First-principles data

We ran HSE06@PBE on GeSi$_5$ in Imm2, no. 44 and found that its calculated band gap is 1.11 eV. When intermetallic Zr$_4$MnAl$_7$ in Amm2, no. 38 is calculated with DFT-r2SCAN, the calculated band gap is 0.00 eV. When Cd$_3$ZnHfSrSb$_4$ in Pm, no. 6 is calculated with DFT-PBEsol, the calculated band gap is 0.00 eV. We ran DFT-r2SCAN on the (11$\bar{2}$0) facet of HgCdSTe in R3m, no. 160 (4.5 Å thick) and found that its calculated band gap is 1.86 eV.